Calculated properties

When MgTaIr2 in Fm-3m is calculated with N12, the V/N is 15.3 Å³/atom.
When AuNi2Zn in P4/mmm, #123 (at a pressure of 2.5 GPa) is calculated with LDA, the calculated band-gap energy is 0.00 eV.